Computed values

Calculations on the cobalt vanadium oxide CoVO₄ in C2/m, #12 with PET-OMat-S (machine-learned potential) yield a volume of 11.0 Å³/atom.

With r2SCAN+rVV10, we obtain for substitutional Mn on the Bi site (MnBi) in Bi₂Ge₃O₉ in P6₃/m, #176 (1-in-4 replacement) a net spin moment of the cell of 4 μB and a largest spin moment on one atom of 3.308 μB.

With HSE06 hybrid DFT, we obtain for a neutral Ta vacancy (site 2 of 3) in Ta3TiVC5 in R3m (40-atom cell) (remark: doubtful: the cells may differ in a second way, such as a distortion that only some of them made, so their differences needn't come from the stated change) a density of states within about 0.4 eV of the Fermi level of 0.242 states/eV per atom.

Calculations on LuCd17S18 in R3m with r2SCAN+D4 yield a calculated widest gap near the Fermi level of 1.749 eV and a calculated gap between filled and empty levels of 0.000 eV.